Simulation summary

According to r²SCAN, Zr2O in Pnnm (spin polarization neglected) has an atomic volume of 16 Å³/atom.

According to r²SCAN, Rb5ZnGeBr3 in Cmcm has an atomic volume of 40 Å³/atom.

At the r²SCAN level, BaVO3 in P63/mmc shows an atomic volume of 13 Å³/atom.

According to r²SCAN, Ba2LaGaS5 in Pnma has an atomic volume of 26 Å³/atom.